{"compound": "transition state of the gas-phase reaction Hf(CH3)2Cp2 + Si(OH)(OSiH3)3 → Hf(CH3)Cp2(OH) + Si(CH3)(OSiH3)3", "system": "singlet path; second reactant: a molecular model of a lone silanol; surface modeled: silica", "method": "ωB97X-D3(BJ)", "r_Hf–C (breaking bond) [Å]": 2.49, "MBO of the breaking Hf–C bond": 0.68, "r_Si–O (breaking bond) [Å]": 1.68, "MBO of the breaking Si–O bond": 1.00, "r(Hf–O) for the bond being formed [Å]": 2.24, "Mayer bond order of the incipient Hf···O bond": 0.35}
{"compound": "product complex of the gas-phase reaction HfCpCl3 + SiH(OSiH3)3 → Hf(Si(OSiH3)3)Cl3 + CpH", "system": "singlet; second reactant: a molecular model of a hydride; surface modeled: silica", "method": "ωB97X-D3(BJ)", "length of the Hf–C bond that is cleaved in the reaction [Å]": 2.94, "Hf-C Mayer bond order (bond broken by the reaction)": 0.36, "length of the H–Si bond that is cleaved in the reaction [Å]": 2.99, "H-Si Mayer bond order (bond broken by the reaction)": 0.00, "Hf–Si separation for the bond created by the reaction [Å]": 2.62, "Mayer bond order (MBO) of the Hf–Si bond created during the reaction": 0.84}
{"compound": "the gas-phase reaction Hf(CH3)2Cp2 + cyclo[NHSiH2NHSiH2] → Hf(NHSiH2NHSiH2CH3)(CH3)Cp2", "system": "second reactant: a molecular model of a silazane ring of two Si; surface modeled: silicon nitride", "method": "ωB97X-D3(BJ)", "first reactant's reacting Hf–C bond length [Å]": 2.25, "Hf–C Mayer bond order in the first reactant (reacting bond)": 1.07, "Hirshfeld partial charge on the Hf atom of the first reactant [e]": 0.53}
{"compound": "transition state of the gas-phase reaction HfCpCl3 + HOSiH2OSiH2OH → Hf(OSiH2OSiH2OH)Cl3 + CpH", "system": "singlet path, step 1 of 2; path: direct proton transfer from the second OH; second reactant: a molecular model of a pair of neighbouring silanols; surface modeled: silica", "method": "ωB97X-D3(BJ)", "length of the Hf–C bond that is cleaved in the reaction [Å]": 2.64, "Hf-C Mayer bond order (bond broken by the reaction)": 0.58, "H-O distance (shorter bond that the reaction breaks) [Å]": 0.98, "H-O Mayer bond order (shorter bond that the reaction breaks)": 0.86, "H-O distance (longer bond that the reaction breaks) [Å]": 1.23, "H-O Mayer bond order (longer bond that the reaction breaks)": 0.35}
{"compound": "ligand redistribution HfCl4(g) + Al(C2H5)3(g) → Hf(C2H5)Cl3(g) + Al(C2H5)2Cl(g)", "method": "ωB97X-D3(BJ)", "Hf-C distance (new bond, first product) [Å]": 2.17, "first-product Mayer bond order for the newly created Hf–C bond": 1.07, "Hf Hirshfeld charge (first product) [e]": 0.67, "Al-Cl bond length in the second product (bond formed by the reaction) [Å]": 2.11, "Mayer bond order of the second product's new aluminum–chlorine bond": 1.14, "q(Al) (Hirshfeld, second product) [e]": 0.56}
{"compound": "gas-phase reaction Hf(N(CH3)2)3Cp + HOSiH2OSiH2OH → Hf(OSiH2OSiH2OH)(N(CH3)2)3 + CpH", "system": "second reactant: a molecular model of a pair of neighbouring silanols; surface modeled: silica", "method": "ωB97X-D3(BJ)", "first reactant's reacting Hf–C bond length [Å]": 2.51, "Hf–C Mayer bond order in the first reactant (reacting bond)": 1.60, "Hirshfeld partial charge on the Hf atom of the first reactant [e]": 0.63, "separation between the H and O atoms of the second reactant's reacting bond [Å]": 0.97, "Mayer bond order of the second reactant's reacting hydrogen–oxygen bond": 0.93}
{"compound": "gas-phase reaction Hf(CH3O)3Cp + Si(OH)(CH3)(OSiH3)2 → Hf(OSi(CH3)(OSiH3)2)(CH3O)3 + CpH", "system": "second reactant: a molecular model of a silanol beside a methyl; surface modeled: a low-k organosilicate", "method": "ωB97X-D3(BJ)", "first reactant's reacting Hf–C bond length [Å]": 2.51, "Hf–C Mayer bond order in the first reactant (reacting bond)": 1.56, "Hirshfeld partial charge on the Hf atom of the first reactant [e]": 0.73, "separation between the H and O atoms of the second reactant's reacting bond [Å]": 0.96, "Mayer bond order of the second reactant's reacting hydrogen–oxygen bond": 0.93}
{"compound": "gaseous Hf(iPr)4", "method": "PBE0-D3(BJ)", "d(Hf-C), centre to ligand [Å]": 2.214, "intrinsic atomic orbital partial charge on the central hafnium [e]": 1.45, "QTAIM atomic charge q(Hf) at the central atom [e]": 2.23}
{"compound": "transition state of the gas-phase reaction Hf(CH3O)(MeCp)2(CH3) + SiH(NH2)3 → HfH(CH3O)(MeCp)2 + Si(CH3)(NH2)3", "system": "singlet path; second reactant: a molecular model of a hydride on nitride; surface modeled: silicon nitride", "method": "ωB97X-D3(BJ)", "r_Hf–C (breaking bond) [Å]": 2.75, "MBO of the breaking Hf–C bond": 0.21, "r_Si–H (breaking bond) [Å]": 1.63, "MBO of the breaking Si–H bond": 0.44, "r(Hf–H) for the bond being formed [Å]": 1.89, "Mayer bond order of the incipient Hf···H bond": 0.46}
{"compound": "gaseous Hf(CH2SiMe3)Cl3", "system": "name: trichloro(trimethylsilylmethyl)hafnium", "method": "ωB97X-D3(BJ)", "Hf–C distance (center to ligand) [Å]": 2.149, "Hf–Cl distance (center to ligand) [Å]": 2.333, "minimum bond angle θ(C–Hf–Cl) [degrees]": 106, "maximum C-Hf-Cl angle [degrees]": 108, "narrowest Cl–Hf–Cl angle [degrees]": 111, "maximum bond angle θ(Cl-Hf-Cl) [degrees]": 114}
{"compound": "the transition state of the gas-phase reaction HfCpCl3 + Si(OH)(CH3)(OSiH3)2 → Hf(OSi(CH3)(OSiH3)2)Cl3 + CpH", "system": "singlet path; second reactant: a molecular model of a silanol beside a methyl; surface modeled: a low-k organosilicate", "method": "ωB97X-D3(BJ)", "remark": "another of the model's groups binds in the highest saddle, which may lie too low", "r_Hf–C (breaking bond) [Å]": 2.53, "MBO of the breaking Hf–C bond": 0.75, "r_H–O (breaking bond) [Å]": 1.25, "MBO of the breaking H–O bond": 0.35, "r(Hf–O) for the bond being formed [Å]": 2.08, "Mayer bond order of the incipient Hf···O bond": 0.68}
{"compound": "the transition state of the gas-phase reaction Hf(N(CH3)2)3Cp + HOSiH2OSiH2OH → Hf(OSiH2OSiH2OH)(N(CH3)2)3 + CpH", "system": "singlet path; path: proton relay through the neighboring OH; second reactant: a molecular model of a pair of neighbouring silanols; surface modeled: silica", "method": "ωB97X-D3(BJ)", "r_Hf–C (breaking bond) [Å]": 2.62, "MBO of the breaking Hf–C bond": 0.61, "H-O distance (shorter breaking bond) [Å]": 1.17, "H-O Mayer bond order (shorter breaking bond)": 0.49, "H-O distance (longer breaking bond) [Å]": 1.41, "H-O Mayer bond order (longer breaking bond)": 0.23}
{"compound": "the gas-phase reaction Hf(CH3)2Cp2 + cyclo[OSiH2OSiH2OSiH2] → Hf(OSiH2OSiH2OSiH2CH3)(CH3)Cp2", "system": "second reactant: a molecular model of a siloxane ring of three Si; surface modeled: silica", "method": "ωB97X-D3(BJ)", "Hf···C distance for the cleaved bond in the product [Å]": 4.88, "Mayer bond order (MBO) of the cleaved Hf–C bond in the product": 0.00, "distance between the newly bonded Hf and O atoms in the product [Å]": 1.99, "Mayer bond order (MBO) of the newly formed Hf–O bond in the product": 0.86, "distance between the newly bonded Si and C atoms in the product [Å]": 1.86, "Mayer bond order (MBO) of the newly formed Si–C bond in the product": 1.12}
{"compound": "gaseous HfEt⁻", "system": "triplet, anion of: ethylhafnium", "method": "ωB97X-D3(BJ)", "remark": "more diffuse functions might bind the anion more; the ion is at best metastable", "Hf–C distance (center to ligand) [Å]": 2.242}
{"compound": "transition state of the gas-phase reaction HfCp2Cl2 + HOSiH2OSiH2OH → Hf(OSiH2OSiH2OH)CpCl2 + CpH", "system": "singlet path; second reactant: a molecular model of a pair of neighbouring silanols; surface modeled: silica", "method": "ωB97X-D3(BJ)", "r_Hf–C (breaking bond) [Å]": 2.54, "MBO of the breaking Hf–C bond": 0.82, "r_H–O (breaking bond) [Å]": 1.28, "MBO of the breaking H–O bond": 0.32, "r(Hf–O) for the bond being formed [Å]": 2.09, "Mayer bond order of the incipient Hf···O bond": 0.65}
{"compound": "the transition state of the gas-phase reaction Hf(CH3O)3Cp + Si(NH2)4 → Hf(CH3O)3(NH2) + Si(NH2)3(cyclo[CHCHCHCHCH])", "system": "singlet path, step 1 of 2; second reactant: a molecular model of an amino group; surface modeled: silicon nitride", "method": "ωB97X-D3(BJ)", "remark": "another of the model's groups binds in the highest saddle, which may lie too low", "length of the Hf–C bond that is cleaved in the reaction [Å]": 2.64, "Hf-C Mayer bond order (bond broken by the reaction)": 0.46, "length of the Si–N bond that is cleaved in the reaction [Å]": 1.86, "Si-N Mayer bond order (bond broken by the reaction)": 0.93, "Hf–N separation for the bond created by the reaction [Å]": 2.28, "Mayer bond order (MBO) of the Hf–N bond created during the reaction": 0.55}